Simulation summary

- Se-substituted BP (F-43m, P-site dopant fraction 3.12%, dopant concentration 1.3×10²¹ cm⁻³), periodic array of neutral dopants, at the undoped r2SCAN lattice, no spin-orbit coupling: TASK on r2SCAN geometries (remark: the same calculation in HSE06 missed its lab check) calculated band-gap change ΔEg for jellium electron doping of the pure host to the same carrier concentration -0.019 eV, Drude effective mass of the pure host with as many conduction electrons on a homogeneous positive background 0.386 mₑ, bare free-carrier plasmon energy of the impurity-free host with the same number of added electrons in jellium 2.19 eV
- ZnO:Y (P6_3mc, N_Y = 5.9×10²⁰ cm⁻³, substitutional on 1.39% of the Zn sublattice), periodic array of neutral dopants, at the undoped r2SCAN lattice, no spin-orbit coupling: r2SCAN (remark: the same calculation in HSE06 missed its lab check) calculated band-gap change ΔEg for jellium electron doping of the pure host to the same carrier concentration -0.012 eV, optical gap widening in a charged cell of the undoped host with as many extra electrons and a uniform positive background 0.947 eV, Drude effective mass of the pure host with as many conduction electrons on a homogeneous positive background 0.395 mₑ, bare free-carrier plasmon energy of the impurity-free host with the same number of added electrons in jellium 1.43 eV
- GaP (F-43m) with Te on 1.56% of the P sites (3.9×10²⁰ cm⁻³), periodic array of neutral dopants, at the undoped r2SCAN lattice, no spin-orbit coupling: r2SCAN (remark: the same calculation in HSE06 missed its lab check) calculated band-gap change ΔEg for jellium electron doping of the pure host to the same carrier concentration -0.004 eV
- zinc-doped BAs (F-43m) with a dopant concentration of 5.7×10²⁰ atoms/cm³ (1.56% of the boron replaced), periodic array of neutral dopants, at the undoped r2SCAN lattice, no spin-orbit coupling: LAK on r2SCAN geometries (remark: the same calculation in HSE06 missed its lab check) calculated band-gap change ΔEg for jellium hole doping of the pure host to the same carrier concentration 0.009 eV, Drude effective mass of the pure host with as many valence-band holes on a homogeneous negative background 0.338 mₑ, unscreened plasma frequency ħω_p (undoped host, same hole density, compensating jellium) 1.53 eV